Simulation summary

* the reaction AlH3(N(CH3)3)* → AlH3* + N(CH3)3* on Al-terminated θ-CuAl2(001) precovered with 2.2 acac per nm², 1.83 nm² cell, acac: acetylacetonate: RPBE//rev-vdW-DF2 (remark: the layer has a lower arrangement that the search missed; the surface itself rearranges; the layer rearranges into a higher form than its reference, and a lower one may exist; only an estimate, as no saddle converged; the clean surface's cell may differ in width) transition-state destabilisation relative to the clean surface, both energies referenced to the gas (positive = less stable) 1.24 eV